Computed values

Crystal  System  Theory  Remark  Energy of solution of germanium from rutile GeO2, forming monoclinic ZrO2 [eV per Ge]
substrate-free ZrO2 film 6 cation layers thick, cut parallel to the (-111) plane of the monoclinic P21/c crystal  with 2 H2O taken up on each face, doped with 1 Ge for Zr per 44 Å² cell, dopants in the middle layers  PBEsol on r²SCAN+rVV10 geometries  not checked against measurements  0.993